{"formula": "amorphous In-Ga-Zn oxide (In:Ga:Zn = 2:3:1)", "case": "In atom (bonded to 5 O; 3.90 Å from the defect) at an O vacancy with one H 2.5 Å away (charge -1; as H on metal; the missing O was bonded to 2 Ga and 1 Zn; the metals nearest to the vacant site are Ga at 1.4 Å, Zn at 1.6 Å, Ga at 2.9 Å, Ga at 3.4 Å and Zn at 3.4 Å)", "xc": "HSE06 on r2SCAN geometries", "remark": "such values missed their lab check, which had only other elements; a learned potential made the glass; metals trap two of the electrons, and in HSE06 such forms are almost never as stable as charge +1", "¹¹⁵In quadrupole coupling C_Q (eQV_zz/h) [MHz]": 130}